Computed values

According to ωB97M-V//PBE0-D3(BJ), the gas-phase reaction SiH3(NHEt) → SiH3 + NHEt (remark: not checked against measurements) has a bond dissociation energy at 298 K (as an enthalpy) of 403.0 kJ/mol, a Gibbs free energy of reaction at 298 K and 1 bar of 355 kJ/mol, a Gibbs free energy of reaction at 500 K and 1 bar of 322 kJ/mol and a Gibbs free energy of reaction at 700 K and 1 bar of 288 kJ/mol. At the PBE0-D3(BJ) level, the gas-phase reaction AlMeCl2(thf) → AlMeCl2 + THF (thf: tetrahydrofuran) (remark: this method missed its lab check) shows a bond dissociation energy at 298 K (as an enthalpy) of 128.0 kJ/mol and a reaction entropy at 298 K and 1 bar of 172 J/(mol K). At the PBE0-D3(BJ) level, the gas-phase reaction WO2Br2 → WOBr2 + O (remark: not checked against measurements; a ground state's spin is unsure) shows a bond dissociation energy at 298 K (as an enthalpy) of 656.8 kJ/mol and a reaction entropy at 298 K and 1 bar of 159 J/(mol K). According to r²SCAN-D4//PBE0-D3(BJ), the gas-phase reaction PH2(CF3) → PH2 + CF3 has a bond dissociation energy at 298 K (as an enthalpy) of 277.9 kJ/mol. According to PBE0-D3(BJ), the gas-phase reaction TeHF → TeH + F (remark: spin-orbit coupling is treated only roughly) has a bond dissociation energy at 298 K (as an enthalpy) of 324.4 kJ/mol and a reaction entropy at 298 K and 1 bar of 110 J/(mol K). According to r²SCAN-D4//PBE0-D3(BJ), the gas-phase reaction ReO3(OtBu) → ReO3 + OtBu (remark: not checked against measurements) has a bond dissociation energy at 298 K (as an enthalpy) of 420.9 kJ/mol. At the CCSD(T)//PBE0-D3(BJ) level, the gas-phase reaction Nb(NtBu)(NH2)3 → Nb(NtBu)(NH2)2 + NH2 (remark: not checked against measurements) shows a bond dissociation energy at 298 K (as an enthalpy) of 389.8 kJ/mol. At the CCSD(T)//PBE0-D3(BJ) level, the gas-phase reaction Sn(NH2)2(NMe2)2 → Sn(NH2)2(NMe2) + NMe2 (remark: not checked against measurements) shows a bond dissociation energy at 298 K (as an enthalpy) of 251.1 kJ/mol.